Computed values

rev-vdW-DF2//r2SCAN+rVV10 predicts that an inhibitor layer of CF3C2H4SH (bound by CF3C2H4SH + OH* → C3H4SF3* + H2O) on amorphous Al2O3 with 7.2 OH per nm² (1.11 nm² cell) (remark: r2SCAN+rVV10 missed its lab check on layers' densities and losses; one patch of a glass that a learned potential made; the full layer is unfavourable at 200 °C and 100 Pa; the slab has a lower form) has a saturation uptake per unit area, until sites run out or further molecules gain over 0.5 eV less than the first of 2.7 molecules per nm².

rev-vdW-DF2//r2SCAN+rVV10 gives the reaction O-H* + HfCl4 → O-HfCl3* + HCl at a full inhibitor layer of butanethiol (bound by BuSH + OH* → C4H9S* + H2O; 2.7 per nm²) on amorphous TiO2 with 4.1 OH per nm² (1.46 nm² cell) (remark: not checked against measurements; an unconfirmed saddle; one patch of a glass that a learned potential made) a TS energy relative to separated reactants of -0.79 eV, an activation energy Ea referenced to the adsorbed state of 0.88 eV and a change in transition-state energy due to the inhibitor (inhibited − uninhibited, most favorable site on each) of 0.39 eV.

rev-vdW-DF2 with spin-orbit coupling predicts that a 3-layer stack of GaSe in AbbA CaaC AbbA stacking (bottom-up stacking notation, uppercase anions) (remark: not checked against measurements) has a ⟨φ⟩_2 − ⟨φ⟩_1 (layer averages of the electrostatic potential at the atoms, numbered from the lowest layer) of 36.0 mV and a ⟨φ⟩_3 − ⟨φ⟩_2 (layer averages of the electrostatic potential at the atoms, numbered from the lowest layer) of -36.0 mV.

B3LYP-D4/C-PCM with no outer waters predicts that the uncharged aqueous species [Sb(C5H7O2)(OH)2] (seesaw, singlet, ligand bound by 2 carbonyl O; ligand, in any protonation state: acetylacetonate) has a shortest bond length from Sb to the ligand's carbonyl O of 2.110 Å, a longest bond length from Sb to the ligand's carbonyl O of 2.391 Å, a minimum antimony–oxygen bond length to an OH ligand of 2.017 Å and a longest Sb–OH bond of 2.045 Å.

r2SCAN + SOC + Boltzmann transport with a constant mean free path gives Heusler YAu2In (r2SCAN lattice parameters and atomic positions) (remark: the same calculation in r2SCAN missed its lab check; the mean Hall coefficient's sign depends on the scattering that is assumed) a 295 K ordinary Hall coeff. (low field, − for electrons, + for holes) of -0.516 ×10⁻¹⁰ m³/C.

rev-vdW-DF2 gives an adlayer of MoCp on Mo(111) (1.55 nm² surface supercell) (remark: not checked against measurements; at best metastable in rev-vdW-DF2; a forced packing, past saturation; lies above a mixture of thinner and denser layers in rev-vdW-DF2) a ΔEf per adsorbate at 5.2 nm^-2 vs. Mo(s), CH4(g), H2(g), mean of 5.36 eV.

RPBE//rev-vdW-DF2 gives AlH(CH3)2I on Al-terminated θ-CuAl2(001) (remark: the same calculation in rev-vdW-DF2 missed its lab check) an E_form using solid Al and CH4, HI and H2 gases as references of -0.55 eV.

LAK + Landauer transport gives S occupying the Ru sublattice at the Σ9 (221)[1-10] symmetric tilt boundary of CsCl-structured RuAl (boundary loaded with 1.25 solute atoms per nm²) (remark: the same calculation in r2SCAN missed its lab check on pure metals' clean boundaries; may not be converged) a solute-induced increase in specific grain boundary resistance of 0.259 fΩ m², a RA product of 1.16 fΩ m², a mean electron reflectivity of 61.5 % and an area-normalized Landauer conductance of 0.5300 ×10¹⁵ S/m².

LAK on r2SCAN geometries predicts that a Zn atom (neighbours O at 1.91, 1.94, 1.97 and 2.02 Å; nearest metal Ga at 2.97 Å; 4.32 Å from the defect) at an O vacancy (charge +1; the missing O was bonded to 2 Ga and 1 Zn; nearest metals Ga at 1.8 Å, Zn at 2.4 Å, Ga at 3.0 Å, Ga at 3.1 Å and Ga at 3.2 Å) in gallium zinc oxide (amorphous, 2 Ga per 1 Zn) (remark: a learned potential made the glass; this form is never the stable one in HSE06) has an integrated s spin density within the atom's PAW sphere of 0.002 electrons, a p contribution to the atom's net spin in its projector augmented-wave (PAW) sphere of 0.002 electrons and a d-projected spin population within the atomic PAW sphere of 0.002 electrons.

r2SCAN predicts that hexagonal Si3N4 (P6_3/m) (β-Si3N4 type, pure shear stress on the (0001) plane in the [-12-10] direction) has a d_min(Si–N) at peak stress (neighbor pairs of the unstrained lattice) of 1.71 Å and a maximum Si–N bond length at peak stress (bonds as defined in the unstrained crystal) of 1.81 Å.

rev-vdW-DF2//r2SCAN+rVV10 gives WF6 adsorbed on clean TiN(100) (1.16 nm² surface unit cell) (remark: not checked against measurements) a molecular adsorption energy (negative if bound) of -2.94 eV.

optB88-vdW//r2SCAN+rVV10 gives the reaction O-H* + Hf(OtBu)4 → O-Hf(OtBu)3* + tBuOH (Hf(OtBu)4 = tetrakis(tert-butoxo)hafnium) at a full inhibitor layer of (dimethylamino)trimethylsilane (bound by SiMe3(NMe2) + H* → SiC3H9* + C2H7N; 2.5 per nm²), less one molecule per cell, on amorphous HfO2 surface with an OH density of 6.7 nm⁻² (1.19 nm² surface unit cell) (remark: not checked against measurements; one patch of a glass that a learned potential made) a TS energy relative to separated reactants of -0.14 eV, a change in transition-state energy due to the inhibitor (inhibited − uninhibited, most favorable site on each) of 1.91 eV, an adsorbed-product state energy with respect to the isolated reactants of -0.37 eV and a reaction energy from the separated reactants to the separated products of -0.66 eV.